* VMo3Te4S4 (#6): r2SCAN+D3(BJ) mean distance from Te to its 3 nearest neighbours 2.747 Å, mean distance from S to its 3 nearest neighbours 2.417 Å